Crystal	Space group	System	experiment	Functional	Remark	Result
GeSiN2O	Pc, No. 7	S on the N site (site 1 of 4), 1-in-16 replacement	-	PBEsol	doubtful: two programs disagree under PBEsol	substitution energy 3.48 eV
HfTi2N	Cmmm	(100) surface, 11.4 Å film	-	r2SCAN+SOC	-	work function 4.27 eV
IrCo2NiGa4	R-3m	(11-20) surface, 8.2 Å film	-	HISS	-	theoretical band gap 0.00 eV
Mg2VIn3S8	R-3m	neutral V interstitial, 28-atom cell	-	GAM	-	density of states within about 0.4 eV of the Fermi level 0.265 states/eV per atom; spin polarisation near the Fermi level 65.73 %; net spin moment of the cell 8.199 μB; largest spin moment on one atom 2.452 μB
SnCuZr	P6_3mc, No. 186	neutral Zr monovacancy, 36-atom host supercell, chemical potentials taken from the elemental phases	-	r²SCAN	-	defect formation energy 1.43 eV
Ge3C2	Imm2, No. 44	(110) facet, 8.1 Å thick layer	-	HSE06	-	electron affinity 4.37 eV
ZnRb3H5	I4/mcm, No. 140	Cu on the Zn site, 1-in-4 replacement	-	r²SCAN	doubtful: the run may have ended in a false, metastable or unconverged electronic or spin state	theoretical widest gap near the Fermi level 3.385 eV; theoretical gap between filled and empty levels 0.000 eV
Sc2YN3	P2_1/m, No. 11	(100) facet, 16.9 Å thick layer	-	HISS	-	ionization energy 3.50 eV
Sb3Se4	R-3m	P substituting for Se (3-fold site), 1 in 16	-	r2SCAN+D3(BJ)	doubtful	substitution energy 0.24 eV
AgRuScY	P4mm, No. 99	(110) facet, 7.0 Å thick layer	-	HSE12s+SOC	-	theoretical band gap 0.00 eV
SnCl2	C2/m, No. 12	-	SnCl2 (Pnma): band gap = 3.9 eV	r2SCAN+rVV10	-	theoretical band gap 2.25 eV
Mo2W4C3	Cm, No. 8	neutral Mo-on-W antisite (site 3 of 3), 27-atom host supercell, chemical potentials taken from the elemental phases	-	optB88-vdW	doubtful: it includes the strain energy of another functional's geometry	defect formation energy -0.17 eV
AuCsF6	R-3, No. 148	(11-20) facet, 8.0 Å thick layer	-	PBEsol	-	theoretical band gap 2.43 eV
HfZr3Ni4Ge4	Pm	-	-	PET-OMat-S (machine-learned potential)	-	transverse speed of sound in a polycrystal 2.697 km/s; elastic Debye temperature 359.4 K
Sc3Te2S2	C2/m, No. 12	(110) facet, 10.7 Å thick layer	-	PET-OMat-S (machine-learned potential)	-	surface energy 0.53 J/m2
ScFe5Ga7	Imm2	neutral Fe-on-Ga antisite (next to 5 Fe, 5 Ga and 2 Sc), 26-atom cell	-	HSE06	-	density of states within about 0.4 eV of the Fermi level 0.304 states/eV per atom; spin polarisation near the Fermi level -19.14 %; net spin moment of the cell 28.29 μB; largest spin moment on one atom 3.073 μB
RhCs2F6	P-3m1, No. 164	-	-	HSE06	-	net moment 0.11 μB/atom
Al4PtCo3	P4/mmm, No. 123	Rh on the Co site (site 3 of 3), 1-in-12 replacement	-	r²SCAN	-	lattice constant a 3.988 Å; lattice constant c 6.148 Å; mean distance from the doped site to its 8 nearest neighbours 2.505 Å; change in volume per atom 1.185 %
cubic perovskite SnSrO3	-	-	-	PBEsol	-	bulk modulus 158 GPa
ZrMnZn4	F-43m	-	-	PBEsol+DMFT	-	largest lasting moment of a d shell in the paramagnet 2.145 μB; largest instantaneous moment of a d shell 2.834 μB
NiMnSe3	R-3, No. 148	-	-	MACE-MPA-0 (machine-learned potential)	not the ground state	elastic Debye temperature 254.9 K
Ga4InCu3Y2	C222, No. 21	-	-	BEEF-vdW	-	density of states within about 0.4 eV of the Fermi level 0.377 states/eV per atom
Sr2CuZn2Sb3	P63/mmc	Hg substituting for Cu, 1 in 6	-	HSE06	-	substitution energy 0.92 eV
IrKS2	R3m, No. 160	Se on the S site (site 1 of 2), 1-in-14 replacement	-	DD-RSH-CAM	-	theoretical widest gap near the Fermi level 2.654 eV; theoretical gap between filled and empty levels 2.654 eV